DFT results

Ta in Im-3m, in compression along [100], other stresses relaxed | RPBE (remark: not checked against measurements; the functionals may not fail in the same way) | first-peak true compressive stress of the perfect crystal 6.80 GPa | compressive engineering strain at peak stress 6 %